First-principles data

crystal	symmetry	functional	result
MnF2	Pbcn	r2SCAN + SOC	μ_orb of Mn (spins ∥ c) 0.002 Bohr magnetons; m_orb(Mn) for M ∥ b 0.002 Bohr magnetons
Ni2Pd3Pt3	Pmmm	r2SCAN + SOC	μ_orb of Ni (spins ∥ c) 0.060 Bohr magnetons; m_orb(Ni) for M ∥ b 0.032 Bohr magnetons